α-cristobalite SiO2(101) with 4.9 single silanols per nm², band of the antisymmetric Ti-Cl stretch of Cl bonded to Ti (mixed with the bend of OH bonded to Hf and Ti; Hf-O stretch of OH bonded to Hf and Ti; the higher in wavenumber of 2 such; one mode per cell) at the reacting site after the step Hf-O-H* + TiCl4 → Hf-O-TiCl3* + HCl (earlier: HfCl4 binds at O-H and loses Cl as HCl, then H2O replaces the grafted group's Cl with OH, releasing HCl (three times)), 1.6 nm² cell
functional: r2SCAN+rVV10
remark: the product may have lower forms
mean bond distance of the stretching bonds: 2.217 Å
Cartesian IFC between the bonded atoms in the bond direction: 13.0 eV/Å²
band composition (share of the assigned motion): 39 %